Computed values

Within ωB97X-D3(BJ), gaseous GeCl(NMe2)2⁺ (singlet, cation of: chlorobis(dimethylamido)germanium) is found to have a stockholder (Hirshfeld) charge on Ge of 0.66 e, a stockholder (Hirshfeld) charge on Cl of 0.01 e and a Hirshfeld group charge per coordinated dimethylamide of 0.16 e.
gaseous GeMeI3⁺ (doublet, rearranged, cation of: triiodo(methyl)germane) was studied in ωB97X-D3(BJ), where its stockholder (Hirshfeld) charge on Ge equals 0.34 e, its least positive iodine partial atomic charge (Hirshfeld) equals 0.10 e, its highest Hirshfeld charge on any I atom equals 0.24 e, its Hirshfeld spin population ρ_spin(Ge) equals 0.01, its lowest Hirshfeld atomic spin density among the I atoms equals -0.01 and its highest I Hirshfeld spin population equals 0.50.
gaseous GeH2MeCl⁺ (doublet, cation of: chloro(methyl)germane) was studied in ωB97X-D3(BJ), where its stockholder (Hirshfeld) charge on Ge equals 0.56 e, its Hirshfeld charge on each terminal H atom bonded to the central Ge equals 0.03 e, its total Hirshfeld charge of the methyl group equals 0.34 e, its stockholder (Hirshfeld) charge on Cl equals 0.03 e, its Hirshfeld spin population ρ_spin(Ge) equals 0.20 and its Hirshfeld spin population on each terminal H atom bonded to the central Ge equals 0.03.
gaseous GeH2⁻ (doublet, anion of: germylene) was studied in ωB97X-D3(BJ), where its stockholder (Hirshfeld) charge on Ge equals -0.63 e, its Hirshfeld net atomic charge on each hydrogen equals -0.18 e, its Hirshfeld spin population ρ_spin(Ge) equals 0.93 and its Hirshfeld atomic spin population of each H equals 0.03.
gaseous Ge(hmds)⁻ (triplet, anion of: (bis(trimethylsilyl)amido)germanium) was studied in ωB97X-D3(BJ), where its stockholder (Hirshfeld) charge on Ge equals -0.36 e, its Hirshfeld charge on the bis(trimethylsilyl)amido ligand equals -0.64 e, its Hirshfeld spin population ρ_spin(Ge) equals 1.61 and its Hirshfeld spin population on the bis(trimethylsilyl)amido ligand equals 0.39.
gaseous GeH3(SMe)⁻ (doublet, anion of: (methanethiolato)germane) was studied in ωB97X-D3(BJ) (remark: the ion is at best metastable), where its stockholder (Hirshfeld) charge on Ge equals -0.09 e, its lowest partial atomic charge (Hirshfeld) on a lone hydrogen attached to the central germanium equals -0.17 e, its highest Hirshfeld atomic charge of a terminal hydrogen bound to the central germanium equals -0.13 e, its Hirshfeld charge on the methanethiolato ligand equals -0.49 e, its Hirshfeld spin population ρ_spin(Ge) equals 0.49 and its lowest spin population from Hirshfeld analysis for a terminal hydrogen attached to the germanium centre equals 0.02.
gaseous GeH2Cl⁻ (singlet, anion of: chlorogermyl radical) was studied in ωB97X-D3(BJ), where its stockholder (Hirshfeld) charge on Ge equals -0.25 e, its Hirshfeld net atomic charge on each hydrogen equals -0.16 e and its stockholder (Hirshfeld) charge on Cl equals -0.43 e.
gaseous Ge(OMe) (name: methoxogermanium) was studied in ωB97X-D3(BJ), where its stockholder (Hirshfeld) charge on Ge equals 0.20 e, its net Hirshfeld charge on the methoxide ligand equals -0.20 e, its Hirshfeld spin population ρ_spin(Ge) equals 0.91 and its Hirshfeld spin density on the methoxy group equals 0.09.